Task: estimate the LAK on r2SCAN geometries result for an O atom (bonded to 2 Ga and 1 Zn; 2.57 Å from the defect) at interstitial H (charge -1; as a hydroxyl; nearest metals Zn at 2.3 Å, Zn at 2.5 Å, Ga at 2.6 Å, Zn at 2.6 Å and Ga at 2.7 Å) in amorphous InGaZnO4 (remark: such values missed their lab check; a learned potential made the glass; metals trap two of the electrons, and in HSE06 such forms are almost never as stable as charge +1).
Answer: electric quadrupole coupling constant C_Q of the O-17 nucleus 4.67 MHz